Compound; Method; Specific interfacial energy [J/m^2]
Ni2B–Si(111) interface; r2SCAN; 0.41
OsB2–ZnO(000-1) interface; r2SCAN; 0.87